CsPdH3 [P63/mmc] / r²SCAN / Cs 5p PDOS per atom integrated over occupied states 6.0 / occupied Cs 5p band center relative to the Fermi level -10.17 eV / Pd 4d PDOS per atom integrated over occupied states 9.2 / occupied Pd 4d band center relative to the Fermi level -3.95 eV / H 1s PDOS per atom integrated over occupied states 1.2 / occupied H 1s band center relative to the Fermi level -5.32 eV
Ca4RhPt [C2/c] / r²SCAN / Rh 4d PDOS per atom integrated over occupied states 9.0 / occupied Rh 4d band center relative to the Fermi level -1.81 eV / Pt 5d PDOS per atom integrated over occupied states 9.6 / occupied Pt 5d band center relative to the Fermi level -2.96 eV
Nb2CAs MAX phase [P63/mmc] / r²SCAN / As 4p PDOS per atom integrated over occupied states 3.6 / occupied As 4p band center relative to the Fermi level -4.06 eV
AmSb3O9 [Cmcm] / r²SCAN / Sb 5p PDOS per atom integrated over occupied states 1.1 / band center ε_5p − E_VBM of occupied Sb states -5.73 eV / O 2p PDOS per atom integrated over occupied states 5.0 / band center ε_2p − E_VBM of occupied O states -3.44 eV
Ba2PdTeO6 [C2/m] / r²SCAN / Te 5p PDOS per atom integrated over occupied states 1.2 / band center ε_5p − E_VBM of occupied Te states -6.19 eV / O 2p PDOS per atom integrated over occupied states 5.1 / band center ε_2p − E_VBM of occupied O states -3.17 eV
ScPaV2O8 [I-4] / r²SCAN / V 3d PDOS per atom integrated over occupied states 3.0 / band center ε_3d − E_VBM of occupied V states -4.45 eV / O 2p PDOS per atom integrated over occupied states 4.8 / band center ε_2p − E_VBM of occupied O states -4.82 eV
Bi3CoO6 [Cmc21] / r²SCAN+U / Bi 6s PDOS per atom integrated over occupied states 1.8 / band center ε_6s − E_VBM of occupied Bi states -8.34 eV / Bi 6p PDOS per atom integrated over occupied states 1.3 / band center ε_6p − E_VBM of occupied Bi states -3.79 eV / Co 3d PDOS per atom integrated over occupied states 6.9 / band center ε_3d − E_VBM of occupied Co states -4.57 eV
AgBIF4 [C2/m] / r²SCAN+rVV10 / Ag 4d PDOS per atom integrated over occupied states 9.8 / band center ε_4d − E_VBM of occupied Ag states -2.09 eV / B 2p PDOS per atom integrated over occupied states 0.8 / band center ε_2p − E_VBM of occupied B states -6.97 eV / I 5p PDOS per atom integrated over occupied states 4.9 / band center ε_5p − E_VBM of occupied I states -2.13 eV
Ba2Au4Ge3Bi [P-4m2] / r²SCAN / Ge 4p PDOS per atom integrated over occupied states 3.2 / occupied Ge 4p band center relative to the Fermi level -2.90 eV / Bi 6s PDOS per atom integrated over occupied states 1.9 / occupied Bi 6s band center relative to the Fermi level -11.05 eV / Bi 6p PDOS per atom integrated over occupied states 3.5 / occupied Bi 6p band center relative to the Fermi level -3.16 eV
Ta4Mo5 [I4/mmm] / r²SCAN / Ta 5d PDOS per atom integrated over occupied states 4.0 / occupied Ta 5d band center relative to the Fermi level -2.07 eV / Mo 4d PDOS per atom integrated over occupied states 5.2 / occupied Mo 4d band center relative to the Fermi level -2.32 eV
Mn2TeSe2 [Immm] / r²SCAN / Se 4p PDOS per atom integrated over occupied states 4.7 / occupied Se 4p band center relative to the Fermi level -3.15 eV
Nb4Fe2C [Fd-3m] / r²SCAN / Nb 4d PDOS per atom integrated over occupied states 4.2 / occupied Nb 4d band center relative to the Fermi level -2.36 eV / Fe 3d PDOS per atom integrated over occupied states 6.6 / occupied Fe 3d band center relative to the Fermi level -2.62 eV / C 2p PDOS per atom integrated over occupied states 3.2 / occupied C 2p band center relative to the Fermi level -4.01 eV
Zn2TiO4 [C2/m] / r²SCAN / Zn 3d PDOS per atom integrated over occupied states 9.9 / band center ε_3d − E_VBM of occupied Zn states -4.64 eV / Ti 3d PDOS per atom integrated over occupied states 1.9 / band center ε_3d − E_VBM of occupied Ti states -3.37 eV / O 2p PDOS per atom integrated over occupied states 5.2 / band center ε_2p − E_VBM of occupied O states -2.73 eV
BaCa2In6O12 [P-6] / r²SCAN / O 2p PDOS per atom integrated over occupied states 5.1 / band center ε_2p − E_VBM of occupied O states -1.55 eV
CaAg4Ge2 [Cmmm] / r²SCAN / Ag 4d PDOS per atom integrated over occupied states 9.8 / occupied Ag 4d band center relative to the Fermi level -4.94 eV / Ge 4s PDOS per atom integrated over occupied states 1.6 / occupied Ge 4s band center relative to the Fermi level -8.77 eV / Ge 4p PDOS per atom integrated over occupied states 3.4 / occupied Ge 4p band center relative to the Fermi level -2.96 eV
Tl3Sr2PaS6 [C2/m] / r²SCAN+rVV10 / S 3p PDOS per atom integrated over occupied states 4.8 / band center ε_3p − E_VBM of occupied S states -1.77 eV
Sr6Pd2Cu [C2/m] / r²SCAN+rVV10 / Pd 4d PDOS per atom integrated over occupied states 9.8 / occupied Pd 4d band center relative to the Fermi level -2.93 eV / Cu 3d PDOS per atom integrated over occupied states 9.9 / occupied Cu 3d band center relative to the Fermi level -3.08 eV
TaAsO4 [C2/m] / r²SCAN+rVV10 / O 2p PDOS per atom integrated over occupied states 4.9 / band center ε_2p − E_VBM of occupied O states -2.91 eV
ScZrSb2 [I41/amd] / r²SCAN+rVV10 / Sb 5p PDOS per atom integrated over occupied states 3.9 / occupied Sb 5p band center relative to the Fermi level -3.26 eV
Mg2Pd8Bi [C2/m] / r²SCAN / Pd 4d PDOS per atom integrated over occupied states 9.5 / occupied Pd 4d band center relative to the Fermi level -2.64 eV / Bi 6s PDOS per atom integrated over occupied states 1.7 / occupied Bi 6s band center relative to the Fermi level -11.44 eV / Bi 6p PDOS per atom integrated over occupied states 3.1 / occupied Bi 6p band center relative to the Fermi level -4.34 eV
Ni2Pt [C2/m] / r²SCAN / Ni 3d PDOS per atom integrated over occupied states 8.7 / occupied Ni 3d band center relative to the Fermi level -2.18 eV / Pt 5d PDOS per atom integrated over occupied states 9.0 / occupied Pt 5d band center relative to the Fermi level -3.88 eV
Na2SbB3O8 [P21/c] / r²SCAN / Sb 5s PDOS per atom integrated over occupied states 0.7 / band center ε_5s − E_VBM of occupied Sb states -8.63 eV / Sb 5p PDOS per atom integrated over occupied states 1.1 / band center ε_5p − E_VBM of occupied Sb states -5.31 eV / B 2p PDOS per atom integrated over occupied states 1.1 / band center ε_2p − E_VBM of occupied B states -4.73 eV
La3AlSn3 [C2/m] / r²SCAN / La 5d PDOS per atom integrated over occupied states 2.2 / occupied La 5d band center relative to the Fermi level -1.74 eV / La 4f PDOS per atom integrated over occupied states 0.1 / occupied La 4f band center relative to the Fermi level -1.44 eV / Al 3p PDOS per atom integrated over occupied states 2.0 / occupied Al 3p band center relative to the Fermi level -3.20 eV
YScNi2Ga2 [P-3m1] / r²SCAN / Y 4d PDOS per atom integrated over occupied states 2.0 / occupied Y 4d band center relative to the Fermi level -2.20 eV / Sc 3d PDOS per atom integrated over occupied states 1.9 / occupied Sc 3d band center relative to the Fermi level -2.11 eV / Ni 3d PDOS per atom integrated over occupied states 8.8 / occupied Ni 3d band center relative to the Fermi level -1.80 eV
Tl2Y2PaSe6 [C2/m] / r²SCAN+rVV10 / Tl 6s PDOS per atom integrated over occupied states 1.9 / band center ε_6s − E_VBM of occupied Tl states -5.40 eV / Tl 6p PDOS per atom integrated over occupied states 0.9 / Y 4d PDOS per atom integrated over occupied states 1.7 / Pa 6d PDOS per atom integrated over occupied states 2.4 / Pa 5f PDOS per atom integrated over occupied states 1.8
Nb4W2Ga3C3 [C2/c] / r²SCAN / Nb 4d PDOS per atom integrated over occupied states 4.1 / occupied Nb 4d band center relative to the Fermi level -3.49 eV / W 5d PDOS per atom integrated over occupied states 4.9 / occupied W 5d band center relative to the Fermi level -3.77 eV / Ga 4s PDOS per atom integrated over occupied states 1.1 / occupied Ga 4s band center relative to the Fermi level -6.89 eV
Sc2RuZn3 [R-3m] / r²SCAN / Sc 3d PDOS per atom integrated over occupied states 2.0 / occupied Sc 3d band center relative to the Fermi level -1.79 eV / Ru 4d PDOS per atom integrated over occupied states 7.8 / occupied Ru 4d band center relative to the Fermi level -2.17 eV / Zn 3d PDOS per atom integrated over occupied states 9.9 / occupied Zn 3d band center relative to the Fermi level -7.45 eV
IrSn2 [Cmce] / r²SCAN / Ir 5d PDOS per atom integrated over occupied states 8.2 / occupied Ir 5d band center relative to the Fermi level -2.85 eV / Sn 5s PDOS per atom integrated over occupied states 1.4 / occupied Sn 5s band center relative to the Fermi level -7.73 eV / Sn 5p PDOS per atom integrated over occupied states 2.5 / occupied Sn 5p band center relative to the Fermi level -3.84 eV
Cs2KMoBr6 [Fm-3m] / r²SCAN+U+rVV10 / Cs 5p PDOS per atom integrated over occupied states 6.0 / band center ε_5p − E_VBM of occupied Cs states -6.98 eV / K 3p PDOS per atom integrated over occupied states 6.0 / band center ε_3p − E_VBM of occupied K states -12.16 eV / Mo 4d PDOS per atom integrated over occupied states 4.6 / band center ε_4d − E_VBM of occupied Mo states -2.37 eV
Ra2RuF8 [C2/m] / r²SCAN / Ru 4d PDOS per atom integrated over occupied states 5.6 / band center ε_4d − E_VBM of occupied Ru states -3.85 eV / F 2p PDOS per atom integrated over occupied states 5.7 / band center ε_2p − E_VBM of occupied F states -4.07 eV
ScAu8Ga2 [C2/m] / r²SCAN / Ga 4p PDOS per atom integrated over occupied states 2.3 / occupied Ga 4p band center relative to the Fermi level -4.25 eV
Gd2Re3Si5 [P4/mnc] / r²SCAN / Si 3p PDOS per atom integrated over occupied states 2.7 / occupied Si 3p band center relative to the Fermi level -4.04 eV